ZnInGaO₄ (R3m, #160), Pt_Zn, ordered model, charge +2, 2 unpaired electrons by DFT-r2SCAN → Pt self-force constant along the softest principal axis 15.7 eV/Å², intermediate principal on-site spring constant k_mid of platinum 15.7 eV/Å², largest eigenvalue of the on-site force-constant matrix of Pt 33.2 eV/Å²